DFT results

An O atom (bonded to 1 In, 1 Ga and 2 Zn; 2.49 Å from the defect) at an O vacancy holding two H (charge +2; as one H on metal and a hydroxyl; the missing O was bonded to 3 Ga; nearest metals Ga at 1.6 Å, Ga at 2.1 Å, Ga at 2.7 Å, Ga at 2.9 Å and In at 3.4 Å) in InGaZnO₄ (amorphous, quench rate = 3 K/ps) was studied in r2SCAN meta-GGA (remark: such values missed their lab check; a learned potential made the glass; includes a lasting rearrangement of the glass), where its ¹⁷O QCC (C_Q) equals -3.62 MHz and its EFG asymmetry parameter η equals 0.51.